Simulation summary

| Crystal | Symmetry | Case | Method | Lowest optical phonon at the zone centre (negative if imaginary) [cm⁻¹] |
|---|---|---|---|---|
| TiGe2O6 | P-31m | - | LDA | 148.6 |
| L12 TiAl3 | Pm-3m | +1% (001) biaxial strain | PET-MAD-S 1.6 (machine-learned potential) | 273.8 |